DFT results

Ag16AlB15Se32 [I-4] was studied in r2SCAN, where its net magnetization equals 0.0 Bohr magnetons per atom. F on O's site in Bi24V2O41 [P222] was studied in the study of a defect (r²SCAN, against HSE06's band edges), where its E$_{form}$ (mid-gap Fermi level, growth conditions favoring the defect) equals 0.42 eV. Within HSE06, BaCaGdBiO$_6$ [P-1, no. 2] is found to have a calculated direct band gap of 3.78 eV. chalcopyrite CdSiAs$_2$ was studied in HSE06, where its minimum anti-site pair energy equals 1.83 eV. La$_4$ThTi$_2$O$_{12}$ [C2/m, no. 12] (non-spin-polarized) was studied in r2SCAN, where its atomic volume equals 15 Å³/atom. Co$_6$Ga$_5$Ge [Cmmm, no. 65] was studied in r2SCAN, where its calculated bandgap equals 0.0 eV. Within r2SCAN, ScS$_2$ [C2/m, no. 12] is found to have a ρ of 3.07 g/cm^3, a decomposition energy (negative if stable) of 72 meV atom⁻¹ and a cohesive energy per atom of 5.05 eV atom⁻¹. Within r2SCAN, MgNb$_3$Ru$_4$ [I4/mmm, no. 139] is found to have a ΔH$_f$ of -0.4 eV atom⁻¹. Within LDA, Sc$_3$Al$_5$O$_{12}$ [Ia-3d, no. 230] is found to have a calculated bandgap of 4.0 eV. Within HSE06, CaHgO$_2$ [R-3m, no. 166] is found to have a calculated direct band gap of 4.25 eV and a calculated fundamental gap including spin–orbit effects of 3.73 eV. The (201) surface plane of B20 NiSi (non-spin-polarized) was studied in r2SCAN, where its work function Φ equals 4.8 eV. When NiSi (Pnma) is measured, the work function is 4.84 eV. The (111) surface plane of MnCo$_7$ [Fm-3m, no. 225] (sites: 1) was studied in RPA, on RPBE's structures, where its RPA adsorption energy of H equals -0.30 eV, its RPA adsorption energy of N equals 0.49 eV and its RPA adsorption energy of H relative to that of N equals -0.79 eV. Within QSGW, CaAl2Si2-type BaMg$_2$As$_2$ [P-3m1, no. 164] is found to have a calculated bandgap of 2.4 eV. Cu8Ti15SbO40 [P1] was studied in r2SCAN, where its atomic volume equals 11 Å³/atom. Within r2SCAN, the (001) surface plane of Hf$_3$Se$_2$ [I4/mmm, no. 139] is found to have a γ$_{surf}$ of 0.1 J m⁻². Within r2SCAN, Cu$_3$AlSe$_4$ [I-42m, no. 121] is found to have a ρ of 5.29 g/cm^3, a decomposition energy (negative if stable) of 2 meV atom⁻¹, a cohesive energy per atom of 3.66 eV atom⁻¹ and a N(E$_F$) of 0.75 per eV per atom. Within r²SCAN+rVV10, SrZnGe$_2$ [Cmcm, no. 63] is found to have a ΔH$_f$ of -0.5 eV atom⁻¹. wurtzstannite Cu$_2$CdGeS$_4$ was studied in r2SCAN, where its hydrogenic donor binding energy equals 20.1 meV, its effective Bohr radius of a hydrogenic donor equals 34.7 angstrom and its effective static dielectric constant seen by a point charge equals 10.3. Sc$_4$Pb$_2$C [I4/mmm, no. 139] was studied in r2SCAN, where its ΔH$_f$ equals -0.8 eV atom⁻¹. Within r²SCANh, PbZn$_{15}$Ta$_8$N$_{24}$ [P1, no. 1] is found to have a ΔH$_f$ of -0.6 eV atom⁻¹. Within the study of a defect (r²SCAN+rVV10, against HSE06's band edges), the point defect Ni$_{\mathrm{i}}$ in rock salt PbSe [Fm-3m, no. 225] is found to have an E$_{form}$ (mid-gap Fermi level, growth conditions favoring the defect) of 1.39 eV and an energy to form the interstitial from its elemental reservoir at a mid-gap Fermi level of 1.39 eV. The point defect Ag$_{\mathrm{i}}$ in CoSbS [P2$_1$3, no. 198] was studied in r²SCAN, against HSE06's band edges, where its min(E$_T$ − E$_V$, E$_C$ − E$_T$) for the deepest defect level equals 0.29 eV. Within r2SCAN, ThNi2Si2 [I4/mmm] is found to have a shear modulus of 82 GPa and a tensile modulus of 210 GPa. Within r2SCAN, the (11-20) surface plane of Sc$_2$Cu$_{17}$ [R-3m, no. 166] is found to have a γ$_{surf}$ of 1.5 J m⁻². IrTe$_7$Se$_{32}$ [P1, no. 1] was studied in r²SCAN+rVV10 (remark: the magnetic order is undecided), where its maximum atomic magnetic moment μ$_{max}$ equals 0.19 μB, its saturation magnetic polarisation J$_s$ equals 0.01 T and its lowest energy among non-FM spin configurations, referenced to FM equals -2 meV per magnetic atom. TiNiP [Pnma, no. 62] was studied in OFR2, where its calculated bandgap equals 0.0 eV. Cu2HgSiTe3S [Cm] was studied in HSE06, where its calculated direct band gap equals 0.91 eV and its calculated fundamental gap including spin–orbit effects equals 0.67 eV. Within r2SCAN, NiPdGe [P4/nmm, no. 129] is found to have a net magnetization of 0.0 Bohr magnetons per atom. Within r2SCAN, the (010) surface of Mg4Ti5SiO16 [Cm] is found to have an ionisation energy of 7.2 eV. Within r2SCAN, the (10-1) surface of Bi5Ir2O12 [C2/m] is found to have an adsorption energy of the undissociated H$_2$ molecule with the r²SCAN meta-GGA of -0.08 eV. The (212) surface plane of HfRh$_2$Au [P4/mmm, no. 123] was studied in r2SCAN, where its γ$_{surf}$ equals 2.2 J m⁻². Within r2SCAN, Hf$_2$TiN [R-3m, no. 166] is found to have a mean surface energy of the equilibrium morphology of 1.849 J m⁻², a proportion of the equilibrium particle surface occupied by the dominant facet type of 52 %, a flatness of the equilibrium crystal shape of 1, an elongation ratio of the Wulff shape of 1.05, a Wulff shape sphericity Ψ of 0.92 and a 5 nm particle formation energy of -0.688 eV atom⁻¹.